1. Mo3B2 in P4/mbm, Pt on the Mo site (12-fold site), 1-in-18 replacement: r2SCAN DOS within ~0.4 eV of EF 0.459 states/eV per atom
2. Ga6AlAsSb6 in R3m, neutral Sb-on-Ga antisite (site 2 of 6), periodic cell with 42 atoms: PBEsol DOS within ~0.4 eV of EF 0.122 states/eV per atom